DFT results

Task: estimate the rev-vdW-DF2 result for the band of the antisymmetric C-H stretch of CH3 bonded to C (6 modes per cell) at the reacting site after the step Si-H* + Hf(NEtMe)4 → Si-Hf(NEtMe)3* + HNEtMe on Si(111) with each topmost Si atom capped by a single H (computational cell 1.2 nm² in area) (remark: the product may have lower forms).
Answer: intensity-weighted average harmonic wavenumber 3006 cm-1